Simulation summary

Within r2SCAN+rVV10//rev-vdW-DF2, Al(CH3)2ClI* + TiI3* → Ti(CH3)I3* + Al(CH3)ClI* on Al3Ti(110) (Al termination) (remark: this method puts whole depositions too far uphill; may include the slab's own magnetism) is found to have a reaction energy (each species adsorbed separately) of -0.52 eV.
Within ωB97M-V//ωB97X-D3(BJ), the gas-phase dissociative ionization e⁻ + SiH3(OSiMe3) → SiH2(OSiMe3)⁺ + H + 2 e⁻ (remark: not checked against measurements) is found to have a thermochemical threshold energy at 0 K of 10.51 eV.
an isolated Ag⁰–La⁰ atom pair (putative electronic ground state) was studied in scalar-relativistic r2SCAN, where its energy of the next electron configuration found above the lowest (0.9 Å apart) equals 0.03 eV, its energy of the next electron configuration found above the lowest (1 Å apart) equals 0.49 eV, its energy of the next electron configuration found above the lowest (1.1 Å apart) equals 0.94 eV, its energy of the next electron configuration found above the lowest (1.2 Å apart) equals 0.95 eV, its energy of the next electron configuration found above the lowest (1.3 Å apart) equals 0.94 eV and its energy of the next electron configuration found above the lowest (1.4 Å apart) equals 0.85 eV.
A Ga atom (with a share of the trapped electrons; neighbours O at 1.88, 1.88 and 1.94 Å; nearest metal In at 2.84 Å; 1.5 Å from the defect) at an O vacancy (charge 0; the missing O was bonded to 2 In and 1 Ga; nearest metals Ga at 1.5 Å, In at 1.8 Å, In at 2.5 Å, Ga at 3.4 Å and Zn at 3.5 Å) in non-crystalline In–Ga–Zn oxide with [In]:[Ga]:[Zn] = 3:1:2 was studied in LAK ΔSCF on r2SCAN geometries (remark: not checked against measurements; a learned potential made the glass), where its core-level Ga 2p binding-energy shift (relative to its element's mean in the defect-free film) equals -0.14 eV.